Calculated properties

Calculations on mobile holes (h⁺) in AgGaTeS in No. 9 with r2SCAN + SOC (remark: The undoped crystal's own electrons and holes change the coefficient by 10 μV/K or more up to 10¹⁸ per cm³ at 900 K, and the second set's often at heavier doping and lower temperature too. Those values hang on the gap, and on giving electrons and holes the same relaxation time. r2SCAN usually makes a gap too narrow. HSE06 gives these bands a gap of 1.58 eV) yield a thermoelectric power (TEP) at 300 K with doping of 1e+18 per cubic centimetre of 397 μV/K, a thermoelectric power (TEP) at 300 K with doping of 1e+19 per cubic centimetre of 213 μV/K, a thermoelectric power (TEP) at 300 K with doping of 1e+20 per cubic centimetre of 96 μV/K and a thermoelectric power (TEP) at 300 K with doping of 1e+21 per cubic centimetre of 74 μV/K.
With r2SCAN meta-GGA, we obtain for beta-Y$_2$Si$_2$O$_7$ in No. 12 (at 600 K) a κ$_L$,a of 5.0 W m⁻¹ K⁻¹, a b-direction phonon thermal conductivity k$_{ph}$ of 3.0 W m⁻¹ K⁻¹ and a lattice part of the thermal conductivity along c of 3.9 W m⁻¹ K⁻¹.